- (2×1)-reconstructed Si(100) with one H on every dimer atom after H→Cl exchange of 0.8 per nm², A = 1.18 nm² per surface cell: HSE06//r2SCAN+rVV10 (remark: r2SCAN+rVV10 missed its lab check on level shifts) highest occupied level of the slab (relative to vacuum) -5.68 eV, lowest unoccupied level of the slab (relative to vacuum) -3.82 eV